Simulation summary

vacancy-compensated Ca-doped ZrO2 (monoclinic, P21/c) with 6.25% Ca on cation sites and 3.12% vacancies on O sites, clamped to the polar phase's (001) plane at -2% biaxial strain, in its own lowest orientation, one quasi-random Zr30Ca2O62 cell / r2SCAN+rVV10 (remark: the monoclinic phase is strongly distorted) / mean interatomic distance from Ca to its bonded neighbors 2.250 angstrom